With hybrid DFT (HSE06), we obtain for Ir-site Pt (Pt(Ir)) in CoSb2-type IrN2 (1 of 12 replaced) a calculated widest gap near the Fermi level of 0.763 eV, a calculated gap between filled and empty levels of 0.763 eV, a net spin moment of the cell of 1 μB and a largest spin moment on one atom of 0.374 μB. With DFT (r2SCAN), we obtain for AgRh3NiPt4 (space group Fmm2) a volume of 14.6 Å³/atom. Calculations on the (110) surface of Ag3 Ir1 Y4 (space group P4/mmm, #123) (12.4-Å-thick slab) with r²SCAN+rVV10 yield a work function of 3.46 eV. With DFT (r2SCAN), we obtain for B2 Ba1 Pt8 Sr1 (space group P6/mmm, #191) a density of states within about 0.4 eV of the Fermi level of 0.480 states/eV per atom. Calculations on a neutral Sc vacancy (V(Sc)) (site 2 of 2) in Li1 O6 Sc2 Ta1 (space group R3, #146) (periodic cell with 70 atoms) with DFT (r2SCAN) yield a net spin moment of the cell of 1 μB and a largest spin moment on one atom of 0.765 μB. With WC, we obtain for Cd3 Pb1 Se2 Te2 (space group Pmm2, #25) a mean electron effective mass of 0.21 m_e. Calculations on Al12 Si1 (space group Im-3, #204) with DFT (PBEsol) yield a volume of 16.7 Å³/atom. Calculations on the (110) surface of Ca3 Ge4 Zn2 (space group C2/m, #12) (11.7-Å-thick slab) with WC yield a density of states within about 0.2 eV of the Fermi level of 0.295 states/eV per atom. Calculations on In-site Ga (Ga(In)) in In2 Mg6 Rh1 (space group P31m, #157) (1 of 12 replaced) with MACE-MPA-0 (machine-learned potential) yield a substitution energy of -0.10 eV. With WC, we obtain for a neutral Cu interstitial defect (Cu(i)) in Fe2 Rb4 S5 (space group P-1, #2) (periodic cell with 44 atoms) (remark: not the ground state) a density of states within about 0.4 eV of the Fermi level of 0.385 states/eV per atom, a spin polarisation near the Fermi level of 46.52 %, a net spin moment of the cell of 28.89 μB and a largest spin moment on one atom of 3.231 μB. Calculations on the (001) surface of marcasite-type NiSe2 (space group Pnnm) (3.6 Å film) with hybrid DFT (HSE06) yield an ionization energy of 5.39 eV. With PBEsol+DMFT, we obtain for a neutral Ga-on-Zr antisite in ZrNbGa (space group P4/nmm) (24-atom cell) a largest lasting moment of a d shell in the paramagnet of 0.115 μB and a largest instantaneous moment of a d shell of 1.735 μB. With hybrid DFT (HSE06), we obtain for the (001) surface of Ag2S (space group P212121) (10.6 Å film) (remark: doubtful: it includes the strain energy of another functional's geometry) a surface energy of 0.30 J/m2. With optPBE-vdW, we obtain for the (100) surface of Cd4HgO5 (space group C2/m) (9.6 Å film) a density of states within about 0.2 eV of the Fermi level of 0.300 states/eV per atom. Calculations on a 2D sheet of Se6 V1 Zr2 with DFT (r2SCAN) yield a work function of 5.75 eV. With DFT (PBEsol), we obtain for the (100) surface of Co1 Si2 W1 Zr1 (space group I-4m2, #119) (5.6-Å-thick slab) a work function of 4.55 eV.